According to hybrid DFT (HSE06), a Ca_In center in c-In2O3 (In site with C2 symmetry, charge state +1) has a distance between Ca and its 4 nearest O neighbours of 2.24 Å, a force constant k of the Ca–O stretch (4 nearest O atoms) of 5.0 eV/Å², a Ca–O distance (5th to 6th nearest O atoms) of 2.28 Å and a bond-stretching force constant k between Ca and its 5th through 6th closest O atoms of 3.7 eV/Å².